DFT results

Q: What does binary-encounter-Bethe (BEB) theory on Hartree-Fock orbitals with an ωB97M-V threshold give for gaseous WF2(NH2) (name: amidodifluorotungsten) (remark: not checked against measurements; Hartree-Fock's electronic state may differ from DFT's; a ground state's spin is unsure)?
A: The total electron-impact ionization cross section at 8 eV is 0.00750 Å², the total electron-impact ionization cross section at 10 eV is 0.265 Å², the total electron-impact ionization cross section at 12 eV is 0.701 Å², the total electron-impact ionization cross section at 15 eV is 1.49 Å², the total electron-impact ionization cross section at 20 eV is 2.90 Å² and the total electron-impact ionization cross section at 30 eV is 5.56 Å².

Q: What does B3LYP-D4/C-PCM with no outer waters give for [Co(H3SiO4)2(H2O)4]⁰(aq) (octahedral, quartet, ligand bound by 2 O, protonated at O ×6; ligand, in any protonation state: silicate)?
A: The highest harmonic wavenumber is 3832 cm-1.

Q: What does rev-vdW-DF2 give for SiH2F2* → SiHF2* + H* on the Si-terminated tetragonal WSi2(112) surface (remark: this method missed its lab check)?
A: The activation barrier from the adsorbed reactant is 0.40 eV and the energy of the transition state relative to the gas-phase reactant is 0.16 eV.

Q: What does LAK give for Au5Sn (R32) (geometry optimized at the r²SCAN level)?
A: The product ρλ of resistivity and mean free path (constant mean free path, along a) is 10.9 ×10⁻¹⁶ Ω m², the product ρλ of resistivity and mean free path (constant mean free path, along c) is 14.7 ×10⁻¹⁶ Ω m² and the product ρλ of resistivity and mean free path (constant mean free path, from the conductivity's mean over directions) is 12.0 ×10⁻¹⁶ Ω m².

Task: estimate the r2SCAN+rVV10 result for polar orthorhombic (Pca21) Hf0.5Zr0.5O2 with Lu on 6.25% of the cation sites and compensating vacancies on 1.56% of the O sites ((001) film at +2% biaxial strain, one quasi-random Hf15Zr15Lu2O63 cell).
Answer: effective coordination number of O 3.3 and mean bond length of O 2.151 Å

Q: What does detailed balance with unit sticking on rev-vdW-DF2 give for the CH3CH(CH3)NH2 adsorbate on Rh(111) (remark: this method missed its lab check on binding energies)?
A: The log10 of the desorption rate constant in s⁻¹ (200 °C) is 2.4, the log10 of the desorption rate constant in s⁻¹ (300 °C) is 4.9 and the log10 of the desorption rate constant in s⁻¹ (400 °C) is 6.6.

Task: estimate the PBEsol ΔSCF on r2SCAN+rVV10 geometries result for a Mg atom (in HMgO; bonded to O, and to 3 O of the surface) of the adsorbed product of the step O-Mg(C5H5)* + H2O → O-Mg(OH)* + CpH (earlier: MgCp2 binds at O-H and loses Cp as CpH) on α-cristobalite SiO2(101) with 4.9 single silanols per nm² (coverage 0.61 per nm²) (remark: not checked against measurements; the product may have lower forms).
Answer: core-level Mg 2p3/2 binding-energy shift (relative to Mg bonded to 10 C in gaseous MgCp2) 0.02 eV

Q: What does ωB97X-D3(BJ) give for gaseous GeH2(NH3)⁺ (doublet, cation of: amminedihydridogermanium)?
A: The Hirshfeld charge on the Ge atom is 0.49 e, the Hirshfeld charge on each lone H on the central Ge is 0.00 e, the Hirshfeld charge on the ammine ligand is 0.50 e, the Hirshfeld spin population on the Ge atom is 0.80, the Hirshfeld spin population on each lone H on the central Ge is 0.07 and the Hirshfeld spin population on the ammine ligand is 0.06.

Q: What does HSE06 on r2SCAN geometries give for the (0001) I2 intrinsic stacking fault in zinc oxide (P6_3mc) (stretched by 3% perpendicular to the plane, with the work term for that constant stress included)?
A: The step in an electron's potential energy across the fault (going towards the cation face) is -0.136 eV.

Q: What does DFT-r2SCAN give for Ti substituting for Si at the coincidence interface of C54 TiSi2(001) with Ru(0001) (one antisite atom per 0.79 nm², matched at 1:3 surface cells, rotated by 29.9°, Ru strained by 2% and 1.4%, with a the shortest axis and c the longest) (remark: this method missed its lab check; an idealized interface, with no sites tried inside the Ru; the conductor would break within itself first)?
A: The Rice-Wang change in the work of separation per antisite atom (negative if embrittling) (antisite atom on the Ru fracture surface) is -0.18 eV and the change in the work of separation per area (antisite atom on the Ru fracture surface) is -0.04 J/m².

Task: estimate the DFT-HSE06 result for interstitial Ni in orthorhombic tantalum(V) nitride (μ_i = μ_i(pure element) for every species) (remark: a lower state may be missing; a hybrid suits this metal reservoir poorly; not checked against measurements).
Answer: formation energy with Fermi level in mid gap -0.32 eV, most stable charge with Fermi level in mid gap 2 e, formation energy with Fermi level at valence band top (charge +2) -2.60 eV and formation energy with Fermi level at valence band top (charge +1) -1.40 eV

Q: What does DFT (LDA) give for monoclinic (P21/c) ZrO2 with Gd on 12.5% of the cation sites, Ti on 6.25% of the cation sites and compensating vacancies on 3.12% of the O sites (stress-free, one quasi-random Zr26Gd4Ti2O62 cell) (remark: not checked against measurements)?
A: The mean optical permittivity is 5.24.

Q: What does r2SCAN-D4//ωB97X-D3(BJ) give for the product complex of the gas-phase ligand exchange Ir(acac)(CO)2 + AlI3 → IrI(CO)2 + Al(acac)I2 (singlet; acac: acetylacetonate) (remark: not checked against measurements)?
A: The enthalpy at 298 K relative to the separated reactants is -180.0 kJ/mol.

Task: estimate the r2SCAN + T-matrix and Boltzmann transport result for interstitial As in boron nitride (F-43m) (defects of charge -1 at 1 × 10²⁰ cm⁻³, no scattering by free electrons or holes) (remark: this method missed its lab check on dopants that give free carriers; the defect's scattering is probably a little low).
Answer: lattice thermal conductivity at 300 K (with only the defect's force-constant change, as if it had no mass) 370 W/(m K)

Q: What does r2SCAN on r2SCAN+rVV10 geometries give for an In atom (in C2H6In; bonded to 2 C, and to F of the surface) of reacted InMe3 (split into C2H6FIn (with F from the slab, with no bond to the surface) and CH3 (on Si)) on F–Si(100)(2×1) with one Si–F bond per dimer atom (θ = 0.85 nm⁻²) (remark: other products may be lower)?
A: The Bader charge of In (ground state) is 1.43 e, the Bader charge of In (with the core hole, counting its charge) is 1.86 e and the adsorbate's gain of Bader electrons with the core hole (which overstates the charge transfer) is 0.18.

Q: What does LAK on r2SCAN geometries give for a Ga atom (neighbours O at 1.81, 1.86, 1.87 and 1.89 Å; nearest metal In at 2.92 Å; 3.98 Å from the defect) at an O vacancy (charge +1; the missing O was bonded to 1 In and 2 Ga; nearest metals Ga at 1.9 Å, In at 2.2 Å, Ga at 2.4 Å, Ga at 3.4 Å and Ga at 3.7 Å) in amorphous ternary oxide containing indium and gallium in a mole ratio of 1 to 5 (remark: not checked against measurements; a learned potential made the glass; the isotropic part lacks core polarization; this form is never the stable one in HSE06)?
A: The isotropic ⁶⁹Ga hyperfine coupling is 63.2 MHz, the principal ⁶⁹Ga hyperfine value (smallest in size) is 60.3 MHz, the principal ⁶⁹Ga hyperfine value (middle in size) is 61.1 MHz and the principal ⁶⁹Ga hyperfine value (largest in size) is 68.1 MHz.

Q: What does r2SCAN+rVV10 give for the etch step *Ga + *OH + HCl(g) → *Ga-Cl + H2O(g) (HCl turning OH into H2O, with its Cl going to Ga) on amorphous InGaZnO4 with an OH coverage of 6.9 nm⁻² (1.16 nm^2 surface supercell) (remark: one patch of a glass that a learned potential made; the surface is metastable, as it has a lower form)?
A: The length of the new Ga-Cl bond in the product is 2.15 Å.

Task: estimate the r2SCAN on r2SCAN+rVV10 geometries result for the reaction Si-O + HF → Si-F + H-O of one molecule with one Si-O bond in hydrogen-free a-SiOC containing 9 at.% carbon (Si42C10O64 cell) (lowest value found among bonds of this type) (remark: the same calculation in r2SCAN+rVV10 missed its lab check on reaction energies; the glass is a bond-switching model).
Answer: reaction energy (from the free gas and the empty glass, negative if favourable) -1.79 eV

Q: What does r2SCAN-D4//ωB97X-D3(BJ) give for dissociative electron ionisation of an isolated TiCl3(NH3) molecule giving neutral TiCl2(NH3), Cl⁺ and 2 outgoing electrons (remark: not checked against measurements)?
A: The thermochemical threshold energy at 0 K is 17.63 eV.

Task: estimate the r2SCAN-D4//ωB97X-D3(BJ) result for the gas-phase dissociation InH2Ph → InHPh + H (remark: not checked against measurements).
Answer: bond dissociation energy at 0 K 2.93 eV

Q: What does r2SCAN+rVV10//rev-vdW-DF2 give for Mo(C6H6)(CO)(ads) → Mo(CO)(ads) + C6H6(ads) on O-covered Mo(110), initial O coverage 8.0 atoms nm⁻² (cell cross-section 1.12 nm^2) (remark: this method puts whole depositions too far uphill; the layer rearranges into a higher form than its reference, and a lower one may exist)?
A: The reaction energy (each species adsorbed separately) is 0.58 eV.

Q: What does ωB97M-V//ωB97X-D3(BJ) give for the fragmentation pathway [CHFClI]⁺ → CHClI + [F]⁺ (gas phase) (remark: not checked against measurements)?
A: The dissociation energy at 0 K is 12.15 eV.

Task: estimate the DFT-r2SCAN result for an O atom (bonded to 2 In and 2 Zn; 3.54 Å from the defect) at interstitial H (charge -1; as a hydroxyl; nearest metals In at 2.6 Å, Zn at 2.7 Å, In at 2.7 Å, In at 2.7 Å and Zn at 2.8 Å) in amorphous In-Zn oxide (In:Zn = 2:1) (remark: not checked against measurements; a learned potential made the glass; it may ionize in a larger cell; metals trap two of the electrons, and in HSE06 such forms are almost never as stable as charge +1; without the cell's charged background, about 0.2 eV higher per unit of positive charge; with the core hole its sign may differ).
Answer: initial-state O 1s binding-energy shift (relative to its element's mean in the defect-free film) -0.09 eV and initial-state O 1s binding-energy shift (relative to the same atom without the defect) 0.06 eV

Q: What does PBE0-D3(BJ) give for gaseous Ta(NEt)(OtBu)3?
A: The Ta-N distance (centre to ligand) is 1.771 Å, the Ta-O distance (centre to ligand) is 1.895 Å, the intrinsic atomic orbital charge on the central Ta is 1.60 e and the Bader charge on the central Ta is 2.75 e.

Task: estimate the PBE0-D3(BJ)//ωB97X-D3(BJ) result for the gas-phase dissociative electron attachment e⁻ + SbCl2(OEt) → SbCl2⁻ + OEt (remark: not checked against measurements; a ground state's spin is unsure; a structure keeps a stray imaginary mode).
Answer: thermochemical threshold energy at 0 K 1.13 eV

Q: What does ωB97X-D3(BJ) give for gaseous SnF2Br⁺ (singlet, cation of: bromodifluorotin)?
A: The harmonic wavenumber (mode 1 of 6 in ascending order) is 98 cm-1, the harmonic wavenumber (mode 2 of 6 in ascending order) is 134 cm-1, the harmonic wavenumber (mode 3 of 6 in ascending order) is 168 cm-1, the harmonic wavenumber (mode 4 of 6 in ascending order) is 323 cm-1, the harmonic wavenumber (mode 5 of 6 in ascending order) is 725 cm-1 and the harmonic wavenumber (mode 6 of 6 in ascending order) is 738 cm-1.

Q: What does RPBE + Boltzmann transport give for NbPd2 (Immm) (remark: the same calculation in r2SCAN missed its lab check)?
A: The phonon-limited resistivity at 295 K (along a) is 11.2 μΩ cm, the phonon-limited resistivity at 295 K (along b) is 11.8 μΩ cm, the phonon-limited resistivity at 295 K (along c) is 22.7 μΩ cm and the phonon-limited resistivity at 295 K (averaged over directions) is 13.8 μΩ cm.

Task: estimate the DFT-r2SCAN result for an O atom (bonded to 4 In; 2.86 Å from the defect) at an O vacancy holding two H (charge +2; as one H on metal and a hydroxyl; the missing O was bonded to 2 In and 2 Zn; nearest metals Zn at 1.9 Å, In at 2.2 Å, In at 2.2 Å, Zn at 2.6 Å and Zn at 3.5 Å) in amorphous In-Ga-Zn-O (In:Ga:Zn = 2:1:1) (remark: not checked against measurements; a learned potential made the glass; without the cell's charged background, about 0.2 eV higher per unit of positive charge; with the core hole its sign may differ).
Answer: initial-state O 1s binding-energy shift (relative to its element's mean in the defect-free film) 0.20 eV and initial-state O 1s binding-energy shift (relative to the same atom without the defect) 0.21 eV

Q: What does LAK on r2SCAN geometries give for an In atom (bonded to 6 O; 3.72 Å from the defect) at an O vacancy (charge +2; the missing O was bonded to 2 Ga and 1 Zn; nearest metals Zn at 1.6 Å, Ga at 2.4 Å, Ga at 2.7 Å, Zn at 3.5 Å and Ga at 3.5 Å) in amorphous In-Ga-Zn-O (In:Ga:Zn = 2:3:1) (remark: such values missed their lab check, which had only other elements; a learned potential made the glass)?
A: The quadrupole coupling C_Q of ¹¹⁵In is 173 MHz.

Task: estimate the B2GP-PLYP-D3(BJ)//ωB97X-D3(BJ) result for gaseous RuBr(CO)2 (name: bromodicarbonylruthenium) (remark: not checked against measurements).
Answer: vertical ionization energy 9.34 eV, adiabatic ionization energy 8.71 eV, vertical electron affinity 2.88 eV, adiabatic electron affinity 3.16 eV and anion vertical detachment energy 3.25 eV

Q: What does harmonic transition-state theory on r2SCAN+rVV10//rev-vdW-DF2 give for the reaction CH3O* → CH3* + O* on Si-terminated tetragonal MoSi2(112) (remark: the same calculation in rev-vdW-DF2 missed its lab check on barriers)?
A: The log10 of the forward rate constant in s⁻¹ (200 °C) is -6.2, the log10 of the forward rate constant in s⁻¹ (300 °C) is -2.7, the log10 of the forward rate constant in s⁻¹ (400 °C) is -0.2 and the log10 of the backward rate constant in s⁻¹ (300 °C, per site at unit coverages) is -11.6.

Task: estimate the harmonic transition-state theory on optB88-vdW//rev-vdW-DF2 result for Al(Me-amd)I* → Al(Me-amd)* + I* on the Al/Rh-terminated RhAl(110) surface (Me-amd: N,N'-dimethylacetamidinate) (remark: the same calculation in rev-vdW-DF2 missed its lab check on barriers).
Answer: log10 of the backward rate constant in s⁻¹ (300 °C, per site at unit coverages) 9.4